Computed values

## Fe3Ir (R-3m, #166)
r2SCAN meta-GGA results
reflectivity at 450 nm: 52 %
reflectivity at 550 nm: 56 %
reflectivity at 633 nm: 60 %
reflectivity at 650 nm: 61 %